Au3Ag2Cu2In2 [P3m1]
functional: revPBE
remark: doubtful: it includes the strain energy of another functional's geometry
formation energy per atom: -0.01 eV/atom

AuCoGa3 [P3m1]
functional: DFT (LDA)
formation energy per atom: -0.28 eV/atom

ordered In0.25Ga0.75As [P3m1]
functional: DFT-PBEsol
formation energy per atom: -0.25 eV/atom

As3B2In3P2 [R3m]
functional: DFT (r2SCAN)
formation energy per atom: 0.02 eV/atom

AlGaIn2Sb4 [P-4m2]
functional: DFT-PBE
formation energy per atom: -0.13 eV/atom

Hf2O8SiSn [Cmm2]
functional: PW91
remark: doubtful: it includes the strain energy of another functional's geometry
formation energy per atom: -2.72 eV/atom

GaSb2Tl [P-4m2]
functional: DFT-PBEsol
formation energy per atom: 0.05 eV/atom

Al4Cu2NiPt [P4/mmm]
functional: MACE-MPA-0 (machine-learned potential)
formation energy per atom: -0.50 eV/atom

Al3Ga2N8Sc3 [P3m1]
functional: DFT-PBE
formation energy per atom: -1.19 eV/atom

BrNbP [P-6m2]
functional: DFT-PBEsol
remark: doubtful: it includes the strain energy of another functional's geometry
formation energy per atom: -0.53 eV/atom

V9CrO15F5 [Amm2]
functional: PBE+U
formation energy per atom: -2.63 eV/atom

NbTaSeTe3 [P3m1]
functional: rev-vdW-DF2
formation energy per atom: -0.47 eV/atom